Simulation summary

hybrid DFT (HSE06) run on InGaAs2 (P-4m2), Mg(i) migration, ordered zinc-blende, +2 charge state finished: migration barrier (within the (0 0 1) plane) = 0.88 eV
hybrid DFT (HSE06) run on MgW2O6 (210) (Pmn21), O-terminated, with O and W2O beneath, from the bulk band edges finished: ionization energy = 5.2 eV
DFT (r2SCAN) run on MgO (Fm-3m), B on Mg's site next to F on O's site (remark: B_Mg–F_O can rearrange into a lower defect) finished: transition level above valence band (+2/+1) = 4.25 eV, transition level above valence band (+1/0) = 4.83 eV, transition level above valence band (0/-1) = 5.26 eV
DFT (r2SCAN) run on HfSiO4 (I41/amd), oxygen-vacancy-assisted migration of oxygen-site fluorine, zircon-type, +3 charge state (remark: The guest and the vacancy have formal charges of one sign, so they may repel, and be kept together only by the definition; The r2SCAN search in 324 sites also met a path whose top is at only about 1.7 eV) finished: migration barrier (in all three dimensions) = 2.44 eV, top of the highest hop in which the guest moves = 2.42 eV
r2SCAN with HSE06 band edges run on wurtzite BN, P(N) defect finished: transition level above valence band (+1/0) = 0.64 eV, transition level below conduction band (+1/0) = 5.89 eV
DFT (r2SCAN) run on chalcopyrite BeSiAs2 finished: calculated least direct gap = 1.34 eV
DFT (r2SCAN) run on MnAl2Si (0001) (P63/mmc), Al-terminated, with MnSi beneath finished: surface energy = 1.6 J/m2
HSE06 on a learned potential's paths run on Cd7ZnTe8 (F-43m), Te migration by the interstitial mechanism, path: the easiest finished: migration barrier = 0.34 eV
PBE0 run on monoclinic ZrO2 (P21/c), La on Zr's site next to Sc on Zr's site finished: binding energy (positive if they attract) (La_Zr(-1) + Sc_Zr(-1) → La_Zr–Sc_Zr(-2)) = -0.10 eV
r2SCAN with HSE06 band edges run on AgCuS (Cmcm), P(S) defect finished: transition level above valence band (0/-1) = 0.04 eV, transition level below conduction band (0/-1) = 0.98 eV
r2SCAN with HSE06 band edges run on Mg2GaSbN4 (Pmn21) finished: p type limit above valence band = 1.32 eV, n type limit below conduction band = 0.49 eV
DFT (r2SCAN) run on Cs2Al2As2O7 (010) (Imm2), terminated by a half layer of Cs2O, with AlO beneath, from the bulk band edges finished: ionization energy = 4.9 eV
DFT (r2SCAN) run on Hf3Cu4Si2 (P-62m), (10-10) surface, ending in half a plane of Cu over HfCu2 finished: work function = 4.3 eV
r2SCAN+U run on MnInGaF6 (0001) (P312), terminated by a half layer of In, with 3 F beneath, from the bulk band edges finished: electron affinity = 2.5 eV
DFT (r2SCAN) run on EuAgP (P63/mmc), (0001) surface, ending in half a plane of Eu over AgP finished: outer atoms move out from slab middle (Eu) = -0.31 Å
DFT (r2SCAN) run on V5S8 (C2/m), neutral v(V) defect, Wyckoff position 2a at (0, 0, 0), V-rich limit finished: unrelaxed formation energy = 3.99 eV